Simulation summary

Si(111) slab with I surface coverage of 2.6 atoms per square nanometre, built from the bare (2×2) surface with adatoms and rest atoms (periodic surface cell, 1.53 nm² in area) was studied in r²SCAN+rVV10 (remark: a rebuilt layer, which a real surface needn't reach; this method missed its lab check on level shifts), where its shift of the vacuum level from the unmodified surface (against the potential deep in the slab) equals 0.16 eV.
H-terminated Ge(110) (one H per top Ge) with 4.4 O per nm² adsorbed (periodic surface cell, 1.36 nm² in area) was studied in r²SCAN+rVV10 (remark: this method missed its lab check on level shifts), where its shift of the vacuum level from the unmodified surface (against the potential deep in the slab) equals 0.81 eV.
GaN (10-10) slab with every top Ga bonded to one NH2 and every top N to one H, plus 4.1 adsorbed HF per nm² (periodic surface cell, 0.99 nm² in area) was studied in r²SCAN+rVV10, where its shift of the vacuum level from the unmodified surface (against the potential deep in the slab) equals -0.21 eV.
4H-SiC(0001), with one H on each top Si atom, after replacing 9.2 H per nm² by Cl (0.98 nm² cell) was studied in RPBE//r²SCAN+rVV10 (remark: a rebuilt layer, which a real surface needn't reach; on the hexagonally stacked one of this polytype's two terraces; r2SCAN+rVV10 missed its lab check on level shifts), where its shift of the vacuum level from the unmodified surface (against the potential deep in the slab) equals 0.54 eV.